r2SCAN run on HfB2 in P6/mmm, oxygen trapped by the hafnium vacancy, O coordinated by 1 B finished: d_min(O-B) = 1.44 Å, distance from O to the nearest ideal Hf lattice site (vacant) = 1.37 Å